compound & case & theory & remark & ¹⁷O a_iso [MHz] & ¹⁷O hyperfine principal value (smallest in magnitude) [MHz] & ¹⁷O hyperfine principal value (intermediate in magnitude) [MHz] & ¹⁷O hyperfine coupling Azz (largest-magnitude principal value) [MHz] \\
\hline
amorphous InGaZnO_x (In/Ga/Zn molar ratio 1/4/1) & O atom (neighbours Ga at 1.91 Å (which has 4 O), Ga at 2.16 Å (5 O), In at 2.21 Å (5 O), In at 2.23 Å (6 O); 3.27 Å from the defect) at an O vacancy (charge +1; the missing O was bonded to 1 In, 2 Ga and 1 Zn; nearest metals In at 2.1 Å, Ga at 2.4 Å, Zn at 2.6 Å, Ga at 2.8 Å and Zn at 3.2 Å) & r²SCAN & not checked against measurements; a learned potential made the glass; this form is never the stable one in HSE06 & -93.0 & -73.0 & -74.0 & -132 \\
amorphous InGaZnO4 & O atom (neighbours Zn at 1.96 Å (which has 4 O), Ga at 2.07 Å (5 O), In at 2.28 Å (6 O), In at 2.31 Å (5 O); 2.84 Å from the defect) at an O vacancy holding two H (charge +1; as one H on metal and a hydroxyl; the missing O was bonded to 1 In and 2 Ga; nearest metals Ga at 2.0 Å, Ga at 2.2 Å, In at 2.3 Å, Zn at 2.9 Å and Zn at 3.0 Å) & LAK on r2SCAN geometries & not checked against measurements; a learned potential made the glass; it may ionize in a larger cell; this form is never the stable one in HSE06 & -67.4 & -59.8 & -59.9 & -82.5 \\
amorphous indium gallium oxide with an atomic In:Ga ratio of 3:1 & O atom (neighbours Ga at 2.06 Å (which has 4 O), In at 2.09 Å (4 O), In at 2.20 Å (6 O), In at 2.63 Å (6 O); 2.82 Å from the defect) at an O vacancy (charge +1; the missing O was bonded to 3 In and 1 Ga; nearest metals Ga at 1.7 Å, In at 1.9 Å, In at 2.4 Å, In at 3.2 Å and Ga at 3.4 Å) & HSE06 on r2SCAN geometries & not checked against measurements; a learned potential made the glass; it may ionize in a larger cell; this form is never the stable one in HSE06 & -133 & -120 & -120 & -159 \\
amorphous In-Ga oxide (In:Ga = 1:1) & O atom (neighbours Ga at 1.83 Å (which has 4 O), Ga at 1.92 Å (3 O), In at 2.14 Å (4 O); 2.86 Å from the defect) at an O vacancy (charge +1; the missing O was bonded to 3 Ga; nearest metals Ga at 1.9 Å, Ga at 2.2 Å, Ga at 2.2 Å, Ga at 3.3 Å and In at 3.3 Å) & r²SCAN & not checked against measurements; a learned potential made the glass; it may ionize in a larger cell; this form is never the stable one in HSE06 & -83.0 & -76.0 & -76.0 & -97.0 \\